Q: What does Buckingham (force field) give for the (001) surface plane of titanium dioxide [Pnma, no. 62] (film 9.0 angstroms in thickness)?
A: The γ_surf is 0.74 J/m².
Experiment gives TiO2 (rutile, P42/mnm) a mean surface energy of 2.2 J/m² (calorimetry).